Mo2Nb4W3 (No. 164) by LDA → density of states within about 0.2 eV of the Fermi energy 0.514 states/eV per atom